Computed values

hydroxylated monoclinic HfO2(-111) with 2.3 terminal OH and 2.3 bridging OH per nm², after 4.6 exchanges per nm² of OH for Cl, one impact of a neutral 25 eV Ar atom, incident along the surface normal, aim point 0.1 Å from the topmost Hf, trajectory 1.97 Å from Cl (1.2 Å above the top) and 0.10 Å from Hf (0.3 Å below the top), T = 0 K, at peak force on the projectile / r²SCAN molecular dynamics (remark: the total energy wasn't well conserved; one trajectory, not a mean) / kinetic energy of the projectile 1.91 eV